formula & symmetry & theory & result \\
\hline
Mn2Co4Zn2C & I4/mmm & r2SCAN & electrons per atom (filled shells, C 2p) 3.6; band centre from the Fermi level (filled shells, C 2p) -5.50 eV \\
Li2MnCr(PO4)2 & P21/m & r2SCAN+U & electrons per atom (filled shells, Mn 3d) 5.2; band centre from the valence band top (filled shells, Mn 3d) -3.72 eV; electrons per atom (filled shells, Cr 3d) 4.4; band centre from the valence band top (filled shells, Cr 3d) -1.80 eV; electrons per atom (filled shells, P 3p) 1.1; band centre from the valence band top (filled shells, P 3p) -8.06 eV \\
Y2ScAlO & P4/mmm & r2SCAN & electrons per atom (filled shells, O 2p) 4.9; band centre from the Fermi level (filled shells, O 2p) -6.66 eV \\
Rb3Ac3ThSe8 & R-3m & r2SCAN+rVV10 & electrons per atom (filled shells, Rb 4p) 6.0; band centre from the valence band top (filled shells, Rb 4p) -9.86 eV; electrons per atom (filled shells, Ac 6d) 1.7; electrons per atom (filled shells, Ac 5f) 0.4; band centre from the valence band top (filled shells, Ac 5f) -1.72 eV; electrons per atom (filled shells, Th 6d) 2.2 \\
ScMgPd$_4$Sn$_2$ & No. 166 & r2SCAN & electrons per atom (filled shells, Sc 3d) 1.8; band centre from the Fermi level (filled shells, Sc 3d) -2.75 eV; electrons per atom (filled shells, Pd 4d) 9.4; band centre from the Fermi level (filled shells, Pd 4d) -3.47 eV; electrons per atom (filled shells, Sn 5s) 1.4; band centre from the Fermi level (filled shells, Sn 5s) -8.24 eV \\
CsLu$_5$Se$_8$ & No. 12 & r2SCAN+rVV10 & electrons per atom (filled shells, Cs 5p) 6.0; band centre from the valence band top (filled shells, Cs 5p) -8.09 eV; electrons per atom (filled shells, Lu 5d) 1.9; electrons per atom (filled shells, Lu 4f) 14; band centre from the valence band top (filled shells, Lu 4f) -4.22 eV; electrons per atom (filled shells, Se 4p) 4.7 \\
Rb$_2$Pu$_2$ZrS$_6$ & No. 12 & r2SCAN+rVV10 & electrons per atom (filled shells, Rb 4p) 6.0; band centre from the valence band top (filled shells, Rb 4p) -11.40 eV; electrons per atom (filled shells, Pu 6d) 2.0; electrons per atom (filled shells, Pu 5f) 5.3; band centre from the valence band top (filled shells, Pu 5f) -0.59 eV; electrons per atom (filled shells, Zr 4d) 2.5 \\
BaGeS$_2$ & No. 26 & r2SCAN+rVV10 & electrons per atom (filled shells, Ba 5p) 6.0; band centre from the valence band top (filled shells, Ba 5p) -12.14 eV; electrons per atom (filled shells, Ge 4s) 1.7; band centre from the valence band top (filled shells, Ge 4s) -6.92 eV; electrons per atom (filled shells, Ge 4p) 2.2; electrons per atom (filled shells, S 3p) 4.9 \\
Y$_3$ZrAg$_2$ & No. 123 & r2SCAN & electrons per atom (filled shells, Y 4d) 2.1; band centre from the Fermi level (filled shells, Y 4d) -1.54 eV; electrons per atom (filled shells, Zr 4d) 3.1; band centre from the Fermi level (filled shells, Zr 4d) -0.92 eV; electrons per atom (filled shells, Ag 4d) 9.7; band centre from the Fermi level (filled shells, Ag 4d) -5.29 eV \\
SrHgPaCl$_6$ & No. 163 & r2SCAN+rVV10 & electrons per atom (filled shells, Hg 5d) 10; band centre from the valence band top (filled shells, Hg 5d) -4.77 eV; electrons per atom (filled shells, Pa 6d) 2.1; electrons per atom (filled shells, Pa 5f) 1.8; band centre from the valence band top (filled shells, Pa 5f) -1.60 eV; electrons per atom (filled shells, Cl 3p) 5.4 \\
La$_2$Ag$_3$Ga$_4$Al & No. 115 & r2SCAN & electrons per atom (filled shells, La 5d) 2.1; band centre from the Fermi level (filled shells, La 5d) -2.14 eV; electrons per atom (filled shells, La 4f) 0.1; band centre from the Fermi level (filled shells, La 4f) -1.60 eV; electrons per atom (filled shells, Ag 4d) 9.7; band centre from the Fermi level (filled shells, Ag 4d) -5.40 eV \\
Co$_2$IrNb$_4$Se$_{12}$ & No. 12 & r2SCAN+rVV10 & electrons per atom (filled shells, Co 3d) 7.8; band centre from the Fermi level (filled shells, Co 3d) -1.83 eV; electrons per atom (filled shells, Ir 5d) 7.7; band centre from the Fermi level (filled shells, Ir 5d) -2.43 eV; electrons per atom (filled shells, Nb 4d) 4.1; electrons per atom (filled shells, Se 4p) 4.3 \\